* gas-phase dissociative ionization e⁻ + Ru(cod)(CO)2 → Ru(CO)2⁺ + cod + 2 e⁻, cod: 1,5-cyclooctadiene: r²SCAN-D4//ωB97X-D3(BJ) (remark: not checked against measurements) thermochemical threshold energy at 0 K 10.49 eV
* Br⁺ fragment ion production via e⁻ + ZrOBr2 → ZrOBr + Br⁺ + 2e⁻ in the gas phase: ωB97M-V//ωB97X-D3(BJ) (remark: not checked against measurements) thermochemical threshold energy at 0 K 16.10 eV
* electron-attachment-induced cleavage of vapor-phase AsOBr3 into neutral AsBr3 and the atomic oxygen anion: PBE0-D3(BJ)//ωB97X-D3(BJ) (remark: not checked against measurements) thermochemical threshold energy at 0 K 1.55 eV
* Cl atom elimination upon electron attachment to isolated SbCl3(OH2) yielding SbCl2(OH2)⁻ as fragments held weakly together: ωB97M-V//ωB97X-D3(BJ) (remark: not checked against measurements; a ground state's spin is unsure) thermochemical threshold energy at 0 K 1.34 eV
* the gas-phase ion-pair formation e⁻ + AlH2(NMe2) → AlH(NMe2)⁺ + H⁻ + e⁻: B2GP-PLYP-D3(BJ)//ωB97X-D3(BJ) (remark: not checked against measurements) thermochemical threshold energy at 0 K 9.67 eV
* the gas-phase dissociative ionization e⁻ + GeH(NH2) → GeH + NH2⁺ + 2 e⁻: B2GP-PLYP-D3(BJ)//ωB97X-D3(BJ) (remark: not checked against measurements) thermochemical threshold energy at 0 K 14.84 eV
* electron-attachment-induced cleavage of vapor-phase WSF4 into neutral WF4 and the atomic sulfur anion: PBE0-D3(BJ)//ωB97X-D3(BJ) (remark: not checked against measurements) thermochemical threshold energy at 0 K 2.94 eV
* gas-phase dissociative attachment (e + Si(NiPr2) → NiPr2 + Si⁻): B2GP-PLYP-D3(BJ)//ωB97X-D3(BJ) (remark: not checked against measurements) thermochemical threshold energy at 0 K 2.63 eV
* gas-phase dissociative electron attachment e⁻ + InMe(NEtMe) → In(NEtMe) + CH3⁻: PBE0-D3(BJ)//ωB97X-D3(BJ) (remark: not checked against measurements) thermochemical threshold energy at 0 K 0.87 eV
* the gas-phase dissociative ionization e⁻ + ZnBr2 → ZnBr⁺ + Br + 2 e⁻: ωB97M-V//ωB97X-D3(BJ) (remark: not checked against measurements) thermochemical threshold energy at 0 K 12.42 eV
* gas-phase dissociative electron attachment e⁻ + SiH(OMe) → Si(OMe) + H⁻: B2GP-PLYP-D3(BJ)//ωB97X-D3(BJ) (remark: not checked against measurements) thermochemical threshold energy at 0 K 2.57 eV
* gas-phase dissociative electron attachment e⁻ + AlBr3(OMe2) → AlBr3⁻ + Me2O: r²SCAN-D4//ωB97X-D3(BJ) (remark: not checked against measurements) thermochemical threshold energy at 0 K -0.34 eV
* the gas-phase dissociative electron attachment e⁻ + AlCl2(OtBu) → AlCl2 + OtBu⁻: ωB97M-V//ωB97X-D3(BJ) (remark: not checked against measurements) thermochemical threshold energy at 0 K 3.21 eV
* electron-induced ion-pair dissociation of gaseous RhH(CO) into CO⁺ and RhH⁻: ωB97M-V//ωB97X-D3(BJ) (remark: not checked against measurements) thermochemical threshold energy at 0 K 15.23 eV
* gas-phase dissociative ionization e⁻ + BMe2(NMe2) → BMe(NMe2)⁺ + CH3 + 2 e⁻: ωB97M-V//ωB97X-D3(BJ) (remark: not checked against measurements) thermochemical threshold energy at 0 K 9.94 eV
* gas-phase ion-pair formation e⁻ + Si(allyl)(OMe)3 → Si(OMe)3⁺ + allyl⁻ + e⁻: B2GP-PLYP-D3(BJ)//ωB97X-D3(BJ) (remark: not checked against measurements) thermochemical threshold energy at 0 K 8.92 eV